{"compound": "reaction Ru(EtCp)(dmpd)* → Ru(dmpd)* + (EtCp)* on Ru(0001) precovered with 1.3 dmpd per nm²", "system": "1.59 nm² cell, dmpd: 2,4-dimethylpentadienyl", "method": "RPBE//rev-vdW-DF2", "remark": "the path may rise further; a lower path may have been missed; only an estimate, as no saddle converged; the reactant is unbound in this method, so this means little", "activation barrier relative to the adsorbed reactant [eV]": 3.06}
{"compound": "second transition state in the aqueous cleavage of the Si-O bond of Si(CH3)(OH)2-OH (a cluster model of a low-k organosilicate) by water", "system": "3 further explicit waters, in pure water, associative path; at this point: Si-O breaks and 2 H transfers", "method": "ωB97M-V/SMD//B3LYP-D4", "WBI of the Si–O bond to the leaving group": 0.47, "net atomic charge of the silicon centre from intrinsic atomic orbitals [e]": 1.77, "IAO charge q(O) of the leaving atom [e]": -0.88}
{"compound": "short-circuited TiN(111)/Hf0.5Zr0.5O2(001)/TiN(111) capacitor with a polar Pca2_1 film and N-terminated electrodes", "system": "8 cation monolayers, ordered alloy, rock-salt TiN coherently strained to the film, ideal abrupt single-domain model, polarization with respect to cubic fluorite (Fm-3m), O-deficient top interface with 1/2 O missing per outermost cation, P away from the top interface", "method": "TASK on r²SCAN+rVV10 geometries", "remark": "the same calculation in HSE06 missed its lab check", "electron barrier height for polarization directed away from the interface [eV]": 2.85, "Φn (P pointing toward the interface) [eV]": 4.83, "Schottky barrier for holes ΦBp (P away from the contact) [eV]": 2.56, "depth of the valence-band maximum below the electrode Fermi level (P toward the interface) [eV]": 0.58}
{"compound": "bare α-Al2O3(0001)", "system": "reaction SiH(NMe2)3 → SiH(NMe2)2* + NMe2* (dissociative adsorption), simulation cell of area 1.37 nm²", "method": "HSE06-D3(BJ)//r²SCAN+rVV10", "remark": "r2SCAN+rVV10 missed its lab check on barriers", "reaction barrier with respect to the adsorbed initial state [eV]": 0.56, "ETS relative to the separated reactants [eV]": -2.10}
{"compound": "amorphous HfO2 with 6.7 OH per nm²", "system": "reaction O-AlCl2* + H2O → O-AlCl(OH)* + HCl (co-reactant's ligand exchange; following O-H* + AlCl3 → O-AlCl2* + HCl; the grafted Al is bonded to one O and one OH of the surface), 1.19 nm² cell", "method": "r²SCAN+rVV10", "remark": "one patch of a glass that a learned potential made", "change in outward dipole moment per cell from the pre-reaction to the post-reaction surface (any gaseous product removed) [e Å]": 0.29}
{"compound": "Si2N2O on Si(001)", "system": "N atom (bonded to 1 H at 1.02 Å and 2 Si at 1.75 Å; 4.6 Å from the defect's centre; 4.6 Å into the amorphous Si2N2O from the other interface) at an O vacancy (charge 0; 2.8 Å into the amorphous Si2N2O from the interface) in a stack", "method": "r²SCAN ΔSCF on HSE06 geometries", "remark": "atoms' shifts narrowly missed their lab check; one small model of the interface", "N 1s BE shift vs. the same atom without the defect [eV]": -0.01}
{"compound": "3C-gallium phosphide", "system": "defect pair of a Ga monovacancy and interstitial H, charge -2, C3v symmetry, local vibrational mode: the 2nd highest of 3, a bend or wag of H across its bond to P, 2-fold degenerate", "method": "PBEsol at r²SCAN's lattice", "harmonic frequency calculated in the 64-atom host supercell with one k-point [cm^-1]": 600}
{"compound": "atomic H adsorbed on Al-terminated RuAl(100) precovered with 7.4 Al per nm²", "system": "A = 1.07 nm²", "method": "optB88-vdW//rev-vdW-DF2", "remark": "the same calculation in rev-vdW-DF2 missed its lab check on clean surfaces; the clean surface was searched harder than the layer", "shift in adsorption energy vs. the clean surface (positive if weaker) [eV]": 0.24}
{"compound": "m-zirconia", "system": "N dopant on an O site, O site, CN = 3 (Zr), d_avg = 2.09 Å, M = 1 μB (q = +4), 0 μB (q = +3), metastable at q = +4", "method": "r2SCAN", "remark": "it has rearranged away from the named sites; one charge is never the lowest (negative U); the spin is unsure; the host also self-traps holes; from an extrapolated curve; such barriers missed their lab check, and real ones can be far lower", "classical hole capture barrier at charge +3 from the configuration coordinate diagram [eV]": 0.05, "Marcus barrier height for hole trapping at the defect with charge +3 [eV]": 0.05}
{"compound": "ZrB2", "space_group": "P6/mmm", "system": "Ti migration by the vacancy mechanism, on Zr's site, paired with a vacancy of Zr", "method": "RPBE on r²SCAN geometries", "remark": "not checked against measurements; may not be converged with the cell's size", "Eb(solute–vacancy), with Eb > 0 for attraction [eV]": 0.05}
{"compound": "amorphous In-Ga-Zn-O (In:Ga:Zn = 1:1:4)", "system": "Zn atom (with a share of the trapped electrons; neighbours O at 1.87, 2.00 and 2.49 Å; nearest metal Zn at 2.48 Å; 1.58 Å from the defect) at an O vacancy with one H 3.8 Å away (charge -1; as H on metal; the missing O was bonded to 1 In, 1 Ga and 2 Zn; the metals nearest to the vacant site are Zn at 1.6 Å, In at 1.6 Å, Zn at 2.1 Å, Zn at 2.4 Å and Ga at 2.9 Å)", "method": "HSE06 on r²SCAN geometries", "remark": "such values missed their lab check; a learned potential made the glass; it may ionize in a larger cell; metals trap two of the electrons, and in HSE06 such forms are almost never as stable as charge +1", "⁶⁷Zn quadrupole coupling C_Q (eQV_zz/h) [MHz]": 40.5, "quadrupolar asymmetry": 0.54}
{"compound": "TiO2(110) (rutile, chlorinated, terminal Cl: 2.6 nm⁻², bridging Cl: 2.6 nm⁻²)", "system": "etch step *TiCl2 + *O + HF(g) + H2O(g) → *TiCl2-F + *O-H + H2O(g), where F is shared with Ti (HF splitting its H-F bond over TiCl2 and O, with H2O as the proton's relay), initial bond lengths of one Ti at the site: Ti–O 1.83, 1.84, 1.96, 2.01 Å and Ti–Cl 2.47, 2.50 Å, 1.15 nm² cell", "method": "HSE06-D3(BJ)//r²SCAN+rVV10", "remark": "not checked against measurements; a barrierless path may exist; a higher saddle may lie on the way; includes the strain of a crowded layer; sensitive to the slab's thickness; the barrier may be largely the molecule's release from another site; the saddle covers only a later part of the step", "energy barrier from the adsorbed state [eV]": 1.15, "TS energy relative to separated reactants [eV]": -0.97}